## Bi2Te3O12 (P-3m1)
r2SCAN meta-GGA results
density ρ: 5.74 g/cm³
energy relative to competing phases: 9 meV/atom
cohesive energy (E<sub>coh</sub>): 3.77 eV/atom

## Ge<sub>4</sub>TeY<sub>5</sub> (Pmmn)
DFT (PBEsol) results
density ρ: 6.18 g/cm³
energy relative to competing phases: 25 meV/atom
DOS at E<sub>F</sub>: 0.50 per eV per atom

## S<sub>3</sub>Ta (P-1)
r2SCAN+rVV10 results
density ρ: 6.06 g/cm³
energy relative to competing phases: 75 meV/atom
cohesive energy (E<sub>coh</sub>): 5.28 eV/atom
experimental value: S3Ta (phase not stated): density 5.959 g/cm³ (x-ray)

## Cd<sub>3</sub>HgSe<sub>3</sub>Te (R3m)
r2SCAN+rVV10 results
density ρ: 6.24 g/cm³
cohesive energy (E<sub>coh</sub>): 2.46 eV/atom

## Cu<sub>2</sub>NiReTe<sub>4</sub> (Fmm2)
r2SCAN+rVV10 results
density ρ: 7.85 g/cm³
cohesive energy (E<sub>coh</sub>): 3.81 eV/atom
DOS at E<sub>F</sub>: 0.472 per eV per atom

## BZr (R-3m)
r2SCAN+rVV10 results
density ρ: 6.13 g/cm³
energy relative to competing phases: 40 meV/atom
cohesive energy (E<sub>coh</sub>): 6.91 eV/atom
DOS at E<sub>F</sub>: 0.30 per eV per atom
experimental value: BZr (NaCl type, Fm-3m): density 6.5 g/cm³

## HgO<sub>3</sub>Ti (R-3c)
r2SCAN+U results
density ρ: 8.60 g/cm³
energy relative to competing phases: 76 meV/atom

## HfTa3PbB4 (Imm2)
r2SCAN meta-GGA results
density ρ: 13.23 g/cm³
energy relative to competing phases: 211 meV/atom
cohesive energy (E<sub>coh</sub>): 7.01 eV/atom
DOS at E<sub>F</sub>: 0.35 per eV per atom

## AlO<sub>4</sub>Ru (I4<sub>1</sub>md)
r2SCAN meta-GGA results
density ρ: 5.44 g/cm³
cohesive energy (E<sub>coh</sub>): 5.53 eV/atom

## AlIrO<sub>4</sub> (Cmmm)
r2SCAN meta-GGA results
density ρ: 7.96 g/cm³
energy relative to competing phases: 41 meV/atom
cohesive energy (E<sub>coh</sub>): 5.52 eV/atom
DOS at E<sub>F</sub>: 0.03 per eV per atom

## CsO<sub>3</sub>Ta (Pbcm)
r2SCAN meta-GGA results
density ρ: 5.75 g/cm³
energy relative to competing phases: 165 meV/atom
cohesive energy (E<sub>coh</sub>): 6.12 eV/atom

## WIr8Hg (I4/mmm)
r2SCAN meta-GGA results
density ρ: 21.30 g/cm³
cohesive energy (E<sub>coh</sub>): 6.60 eV/atom
DOS at E<sub>F</sub>: 0.611 per eV per atom

## GaNi<sub>2</sub>Pd<sub>4</sub>Si<sub>5</sub> (Pmc2<sub>1</sub>)
r2SCAN meta-GGA results
density ρ: 7.49 g/cm³
energy relative to competing phases: 35 meV/atom
cohesive energy (E<sub>coh</sub>): 4.83 eV/atom
DOS at E<sub>F</sub>: 0.24 per eV per atom

## Mo3Sb7 (Im-3m), no spin
r2SCAN meta-GGA results
density ρ: 8.51 g/cm³
cohesive energy (E<sub>coh</sub>): 3.47 eV/atom
DOS at E<sub>F</sub>: 0.90 per eV per atom

## Be<sub>2</sub>CaO<sub>4</sub>Sr (P2<sub>1</sub>)
r2SCAN+rVV10 results
density ρ: 4.00 g/cm³
cohesive energy (E<sub>coh</sub>): 5.96 eV/atom

## C<sub>2</sub>Co<sub>6</sub>InSn (Fm-3m)
r2SCAN meta-GGA results
density ρ: 9.06 g/cm³
energy relative to competing phases: 113 meV/atom
cohesive energy (E<sub>coh</sub>): 4.81 eV/atom
DOS at E<sub>F</sub>: 0.43 per eV per atom

## GeHf<sub>2</sub>Pt<sub>2</sub>Sn (P-4m2)
r2SCAN+rVV10 results
density ρ: 12.93 g/cm³
energy relative to competing phases: 18 meV/atom
cohesive energy (E<sub>coh</sub>): 6.58 eV/atom

## Cu<sub>2</sub>Ge<sub>3</sub>I<sub>4</sub>Te<sub>2</sub> (P-3m1)
r2SCAN meta-GGA results
density ρ: 5.57 g/cm³
energy relative to competing phases: 73 meV/atom
cohesive energy (E<sub>coh</sub>): 2.78 eV/atom

## AlGaMo (Cmcm)
HSE06 hybrid DFT results
density ρ: 7.10 g/cm³
energy relative to competing phases: 19 meV/atom

## F<sub>32</sub>GeMg<sub>3</sub>Zn<sub>12</sub> (C2)
r2SCAN+rVV10 results
density ρ: 4.71 g/cm³
energy relative to competing phases: 27 meV/atom
cohesive energy (E<sub>coh</sub>): 3.99 eV/atom

## LiBaMgAlSiN4 (P42)
r2SCAN+rVV10 results
density ρ: 4.29 g/cm³
energy relative to competing phases: 139 meV/atom
cohesive energy (E<sub>coh</sub>): 4.87 eV/atom

## Ag<sub>11</sub>CuF<sub>72</sub>V<sub>12</sub> (P2/m)
r2SCAN meta-GGA results
density ρ: 3.76 g/cm³
energy relative to competing phases: 15 meV/atom
cohesive energy (E<sub>coh</sub>): 4.16 eV/atom

## NaGd2Os5Si5 (P4/nmm)
r2SCAN meta-GGA results
density ρ: 10.45 g/cm³
energy relative to competing phases: 17 meV/atom
cohesive energy (E<sub>coh</sub>): 6.24 eV/atom
DOS at E<sub>F</sub>: 0.47 per eV per atom

## Hg<sub>7</sub>MoNP<sub>12</sub> (P6<sub>3</sub>)
r2SCAN+rVV10 results
density ρ: 7.16 g/cm³
energy relative to competing phases: 272 meV/atom
cohesive energy (E<sub>coh</sub>): 2.65 eV/atom